the elementary step CCHCHCC(C)O* + * → CHCHCC(C)O* + C* on Ir(211) was studied in harmonic transition-state theory on rev-vdW-DF2 (remark: this method missed its lab check on barriers), where its log10(k1/s⁻¹), forward step, T = 200 °C equals 0.9, its log10(k1/s⁻¹), forward step, T = 300 °C equals 3.1, its log10(k1/s⁻¹), forward step, T = 400 °C equals 4.6 and its log10 of the backward rate constant in site⁻¹ s⁻¹ at 300 °C and unit coverages equals 2.6.
Within harmonic transition-state theory on rev-vdW-DF2, HCl* → Cl* + H* on CO-precovered Rh(111) (7.9 CO/nm²) (1.01 nm² cell) (remark: this method missed its lab check on clean surfaces' barriers) is found to have a log10(k1/s⁻¹), forward step, T = 200 °C of 12.0, a log10(k1/s⁻¹), forward step, T = 300 °C of 12.2, a log10(k1/s⁻¹), forward step, T = 400 °C of 12.3 and a log10 of the backward rate constant in site⁻¹ s⁻¹ at 300 °C and unit coverages of 5.9.